DFT results

La₂SiO₅(−101) (X1 oxyorthosilicate structure)–Sb(0001) interface by r2SCAN+rVV10 → interface spacing 2.49 angstrom
tetragonal InGaAs₂(112) [zincblende (110)] on a cubic Tm₂O₃(110) substrate by r2SCAN+rVV10 → work of separation 0.696 J/m², d_min (film–substrate) 1.95 angstrom, potential step due to the interface dipole 1.74 eV